When the neutral cadmium vacancy (site 1 of 5) in HgCd5Se5Te (space group P3m1, #156) (36-site supercell, all Δμ = 0 relative to the elemental phases) is calculated with GGA-PBEsol, the formation enthalpy is 2.06 eV.
When the L12 NiAu3 (111) surface (9.2 Å thick film) is calculated with GGA-PBEsol, the surface energy γ is 1.14 J m-2.